Simulation summary

compound & space group & theory & cell volume per atom [Å³/atom] \\
\hline
Pt4BC & I4/mmm & DFT-PBEsol & 12.7 \\